Computed values

Se on Zn's site in Zn4SeS3 in R3m (site 3a at 0 0 0.5) was studied in r2SCAN with HSE06 band edges (remark: further charges may be stable), where its ZPL position for hole capture by a center of charge -1 equals 1.68 eV, its d_FC (hole capture, initial charge state -1) equals 1.00 eV, its mean energy of the phonons coupled to hole capture by a centre of charge -1 equals 17 meV, its Huang–Rhys factor (lower bound) for hole capture in the -1 charge state equals 60.5, its classical barrier ΔE_b for non-radiative hole capture in the -1 charge state equals 0.11 eV and its peak emission energy E_em for hole capture at charge -1 (if radiative) equals 0.68 eV.